Simulation summary

Pt1 Ta1 [#51] / GGA-PBEsol / transverse wave speed c_T in a polycrystalline solid 2.482 km/s / Debye temperature from elastic constants 328.2 K
ordered PbSe1.25S0.75 [#8] / LDA / transverse wave speed c_T in a polycrystalline solid 1.383 km/s / Debye temperature from elastic constants 156.0 K
Ag1 Au2 In2 Ni3 [#21] / SevenNet-0 (machine-learned potential) / transverse wave speed c_T in a polycrystalline solid 1.171 km/s / Debye temperature from elastic constants 157.4 K
Al1 B1 Ga2 N4 [#111] / GGA-PBEsol / transverse wave speed c_T in a polycrystalline solid 5.275 km/s / Debye temperature from elastic constants 820.4 K
Cl5 Cu1 F1 Li1 Sr1 [#1] / SevenNet-0 (machine-learned potential) / transverse wave speed c_T in a polycrystalline solid 1.563 km/s / Debye temperature from elastic constants 186.2 K
Ge1 O8 Pb1 Si2 [#71] / GGA-PBEsol / transverse wave speed c_T in a polycrystalline solid 4.077 km/s / Debye temperature from elastic constants 634.3 K
Cu1 La2 Pd1 [#38] / GGA-PBEsol / transverse wave speed c_T in a polycrystalline solid 1.343 km/s / Debye temperature from elastic constants 156.1 K
Mo1 Rh5 W2 [#38] / MACE-MPA-0 (machine-learned potential) / transverse wave speed c_T in a polycrystalline solid 3.197 km/s / Debye temperature from elastic constants 434.9 K
Au1 P1 Sr2 [#160] / BLYP / transverse wave speed c_T in a polycrystalline solid 1.762 km/s / Debye temperature from elastic constants 181.4 K
Co2 Ir1 Ru1 Sc2 [#12] / MACE-MPA-0 (machine-learned potential) / transverse wave speed c_T in a polycrystalline solid 2.501 km/s / Debye temperature from elastic constants 337.9 K
Al2 Cs2 P2 S1 [#12] / GGA-PBEsol / transverse wave speed c_T in a polycrystalline solid 2.375 km/s / Debye temperature from elastic constants 260.5 K
Ni8AgAu [P2/m] / SevenNet-0 (machine-learned potential) / transverse wave speed c_T in a polycrystalline solid 2.134 km/s / Debye temperature from elastic constants 309.0 K
Hg6 S2 Se1 Te3 [#1] / Stillinger-Weber (force field) / transverse wave speed c_T in a polycrystalline solid 1.449 km/s / Debye temperature from elastic constants 156.7 K
Ca4 N6 Sb1 Ta1 [#5] / PET-OMat-S+D3(BJ) (machine-learned potential) / transverse wave speed c_T in a polycrystalline solid 3.113 km/s / Debye temperature from elastic constants 415.3 K
Al2 As1 In1 P2 [#44] / r²SCAN / transverse wave speed c_T in a polycrystalline solid 3.420 km/s / Debye temperature from elastic constants 399.4 K
Al3 Co1 Cr2 [#123] / GGA-PBEsol (remark: not the ground state) / transverse wave speed c_T in a polycrystalline solid 3.893 km/s / Debye temperature from elastic constants 551.7 K